Simulation summary

Within r2SCAN meta-GGA, the (11-20) surface plane of trigonal InGaTe (space group P3m1) (thickness t = 8.3 Å) is found to have a work function of 3.91 eV.
Within r²SCAN+D3(BJ)-ATM, the (001) surface plane of FeSi-type PdGa (thickness t = 14.6 Å) is found to have a work function of 4.45 eV.
The (010) surface plane of orthorhombic TiMo3 (space group Cmmm) (thickness t = 11.2 Å) was studied in HSE06 hybrid DFT, where its work function equals 4.56 eV.
Within TM, a sheet of WMo2ReSe8 (space group Pm) (1 layer) is found to have a work function of 3.81 eV.
Within TM, the (001) surface plane of orthorhombic TiCoGa2 (space group Cmcm) (thickness t = 6.2 Å) is found to have a work function of 4.22 eV.
The (100) surface plane of tetragonal Au3SnSb2 (space group I4/mmm) (thickness t = 8.0 Å) was studied in HSE06 hybrid DFT, where its work function equals 4.62 eV.
A (110)-cut slab of Sc2PdCu2 (~12 Å thick, indexed on the ordered crystal's axes, outermost Cu replaced by Au) was studied in HSE12, where its work function equals 3.91 eV.
The (110) surface plane of tetragonal Sc2HfIr3 (space group P4/mmm) (thickness t = 8.8 Å) was studied in DFT-LDA, where its work function equals 3.99 eV.